Calculations on interstitial H at the coincidence interface of tetragonal MoSi2(110) with TiN(001) (Γ = 1/1.06 atoms/nm², 6:12 interface supercell, twisted by 1.7°, TiN lattice strained 2.7% and -3.8%) with r2SCAN (remark: this method missed its lab check; an idealized interface, with no sites tried inside the TiN) yield a Rice-Wang change in the work of separation per solute atom (negative if embrittling) (solute on the MoSi2 fracture surface) of -0.50 eV and a change in the work of separation per area (solute on the MoSi2 fracture surface) of -0.08 J/m².

With ωB97M-V//ωB97X-D3(BJ), we obtain for the gas-phase dissociation InCl2(OPh)⁺ → InCl2 + OPh⁺ (remark: not checked against measurements) a dissociation energy at 0 K of 2.89 eV.

With r2SCAN+rVV10//rev-vdW-DF2, we obtain for the reaction Co(iPr-amd)2* + O* → Co(iPr-amd)* + CH3CH(CH3)NC(CH3)(O)NCH(CH3)CH3* on Co(0001) (iPr-amd: N,N'-diisopropylacetamidinate) (remark: the same calculation in rev-vdW-DF2 missed its lab check; its magnetic state may differ from rev-vdW-DF2's; the barrier may be far too high, as the path may not begin at the reactant's lowest pose; only an estimate, as no saddle converged) an activation barrier from the separately adsorbed reactants of 2.88 eV.

Calculations on the clean InP(110) surface after uptake of 2.7 H atoms/nm² (1.47 nm² surface cell) with r2SCAN+rVV10 yield a number of broken back bonds in the cell of 0.0.

Calculations on the gas-phase dissociative electron attachment e⁻ + SnCpCl3 → SnCpCl2 + Cl⁻ with PBE0-D3(BJ)//ωB97X-D3(BJ) (remark: not checked against measurements) yield a thermochemical threshold energy at 0 K of 0.01 eV.

Calculations on the reaction CH3NH2* → CH3NH* + H* on Mo/N-terminated β-Mo2N(001) with harmonic transition-state theory on r2SCAN+rVV10//rev-vdW-DF2 (remark: the same calculation in rev-vdW-DF2 missed its lab check on barriers) yield a log10 of the forward rate constant in s⁻¹ (200 °C) of 3.7, a log10 of the forward rate constant in s⁻¹ (300 °C) of 5.3, a log10 of the forward rate constant in s⁻¹ (400 °C) of 6.5, a log10 of the backward rate constant in s⁻¹ (300 °C, per site at unit coverages) of 1.9 and a log10 of the reaction probability per collision from the gas (300 °C) of 0.0.

With CCSD(T)//ωB97X-D3(BJ), we obtain for the gas-phase dissociative ionization e⁻ + nBu → C2H5 + C2H4⁺ + 2 e⁻ (parent molecule: butyl radical) (remark: not checked against measurements) a thermochemical threshold energy at 0 K of 11.38 eV.

Calculations on the reaction O-[C4H12NSi]* + AlMe3 → O-AlMe2* + [C4H12NSi]Me (AlMe3 = trimethylaluminium) at a full inhibitor layer of bis(dimethylamino)dimethylsilane (bound by SiMe2(NMe2)2 + H* → SiC4H12N* + C2H7N; 1.8 per nm²), less one molecule per cell, on amorphous Al₂O₃ surface bearing 7.2 OH groups per nm² (at a gas pressure of 10 Pa, in a 1.11 nm² simulation cell) with transition-state theory on optB88-vdW//r2SCAN+rVV10 (remark: not checked against measurements; from a constrained structure, not a true saddle; one patch of a glass that a learned potential made; other bonds change too; the slab has a lower form; with estimated vibrations) yield a log10 of the rate constant of the reaction from the adsorbed state in s⁻¹ (250 °C) of 0.0.

Calculations on gaseous PdCp⁻ (rearranged, anion of: (cyclopentadienyl)palladium) with ωB97M-V//ωB97X-D3(BJ) yield a ground-state spin multiplicity of 1.

With HSE06 on r2SCAN geometries, we obtain for an H atom (neighbours Zn at 1.61 Å (which has 3 O), Ga at 1.90 Å (5 O); nearest O at 2.55 and 2.55 Å) at an O vacancy holding one H (charge -1; as H on metal; the missing O was bonded to 1 In, 1 Ga and 1 Zn; nearest metals In at 1.6 Å, Ga at 1.7 Å, Zn at 2.5 Å, Zn at 2.7 Å and Ga at 3.7 Å) in InGaZnO₄ with an amorphous structure (remark: such values missed their lab check, which had only other elements; a learned potential made the glass; metals trap two of the electrons, and in HSE06 such forms are almost never as stable as charge +1) a quadrupole coupling C_Q of ²H of 0.063 MHz and a field-gradient asymmetry η of 0.33.

With ωB97M-V/SMD//B3LYP-D4 with no outer waters, we obtain for the water-solvated [Ag(NH₂OH)(OH)] complex (linear, singlet, ligand bound by 1 amine N, protonated at O on N; ligand, in any protonation state: hydroxylamine) an intrinsic atomic orbital charge on Ag of 0.66 e, an intrinsic atomic orbital charge on the NH2OH ligand of 0.15 e, an intrinsic atomic orbital charge on the hydroxide ligand of -0.80 e and an intrinsic atomic orbital charge on the most positive H of 0.426 e.

With r2SCAN, we obtain for interstitial Ni in wurtzite GaN [P63mc] (net spin 2 μB at charge +2 and 1 μB at charge +1) a mass-weighted displacement ΔQ between the charge states (+2/+1) of 6.78 amu^½ Å and a largest displacement of an atom between the charge states (+2/+1) of 0.74 Å.

Calculations on gaseous RhH(PF3)3 (name: hydridotris(trifluorophosphine)rhodium) with ωB97X-D3(BJ) yield a Hirshfeld charge on the Rh atom of -0.06 e, a Hirshfeld charge on the H atom of -0.08 e, a least positive Hirshfeld charge on one trifluorophosphine ligand of 0.02 e and a most positive Hirshfeld charge on one trifluorophosphine ligand of 0.06 e.

Calculations on the surface reaction NH₃(ads) + O(ads) → NH₂(ads) + OH(ads) on Si-terminated PtSi(011) (lattice parameters b < a < c) with harmonic transition-state theory on r2SCAN+rVV10//rev-vdW-DF2 (remark: the same calculation in rev-vdW-DF2 missed its lab check on barriers; no saddle, as the path falls straight to the products) yield a log10 of the backward rate constant in s⁻¹ (300 °C, per site at unit coverages) of 1.5.

Calculations on the reaction Mo(N(CH3)2)4(g) + 4 H2O2(g) → Mo(s) + 8 CO(g) + 16 H2(g) + 2 N2(g) with optB88-vdW//rev-vdW-DF2 (remark: this method missed its lab check, putting depositions too far uphill) yield an electronic reaction energy of 1.73 eV, a reaction free energy with each gas at 1 bar (200 °C) of -15.23 eV, a reaction free energy with each gas at 1 bar (300 °C) of -17.99 eV and a reaction free energy with each gas at 1 bar (400 °C) of -20.78 eV.

Calculations on P on Se's site next to a vacancy of Se in 2H-WSe2 [P63/mmc] (2H polytype, at the measured lattice, charge -1, atom: Se with 3 W at 2.49 to 2.51 Å, 3.5 Å from the defect) with PBEsol ΔSCF on r2SCAN geometries (remark: such values missed their lab check, which had only other elements) yield a core-level Se 3d binding-energy shift (relative to the perfect crystal) of -0.47 eV.